First-principles data

DFT-LDA run on LaTe2I2, two-dimensional crystal (remark: doubtful: it includes the strain energy of another functional's geometry) finished: ΔEf = -1.10 eV atom⁻¹
GGA-PBE run on CdAgN [P6_3/mmc, No. 194] finished: ΔEf = 0.90 eV atom⁻¹
DFT-LDA run on Ni2CoSi6 [Cmmm, No. 65] finished: ΔEf = -0.55 eV atom⁻¹
GGA-PBEsol run on VTiC2 [R-3m, No. 166] finished: ΔEf = -0.71 eV atom⁻¹
GGA-PBEsol run on MoCeSi [P4/nmm, No. 129] finished: ΔEf = -0.37 eV atom⁻¹
GGA-PBE run on CoDySi4 [Pbam, No. 55] finished: ΔEf = -0.22 eV atom⁻¹
GGA-PBE run on SnBaS2 [P2_1/c, No. 14] (remark: doubtful: it includes the strain energy of another functional's geometry) finished: ΔEf = -1.26 eV atom⁻¹
PET-OMat-S (machine-learned potential) run on Al8Cu3Pt [C222, No. 21] finished: ΔEf = -0.28 eV atom⁻¹